* Mo2GaC [R-3m], cell parameters taken from Cr2GaC: PBEsol (remark: doubtful: it relaxed to a cell whose proportions differ from the given one's by over 8%) lowest optical phonon frequency at Γ (imaginary shown as negative) 156.8 cm-1
* Be3Cu5S6Se2 [P3m1]: MACE-MPA-0 (machine-learned potential) elastic stiffness coefficient c44 23.53 GPa, Hill-averaged Poisson ratio 0.348, polycrystalline longitudinal sound velocity 5.151 km/s, isotropic aggregate VS 2.489 km/s, ΘD (elastic) 321.2 K